First-principles data

Compound & Symmetry & Method & Magnetization M [μ_B/atom] \\
\hline
ZnNbF6 & P312 & r2SCAN & 0.00 \\
VMnIrZn intermetallic & F-43m & r2SCAN & 0.56 \\
lithium neptunium tin bromide (LiNpSn2Br8) & P2/m & r2SCAN+rVV10 & 0.33 \\
Y4FeAl & C2/m & r2SCAN & 0.00 \\
strontium bismuth platinum oxide (SrBiPtO6) & P312 & r2SCAN & 0.11 \\
Zr8MnGa2 intermetallic & Immm & r2SCAN & 0.00 \\
Mn3Pd5Sn2 intermetallic & R-3m & r2SCAN & 0.86 \\
Fe2Ni & C2/m & r2SCAN & 2.14 \\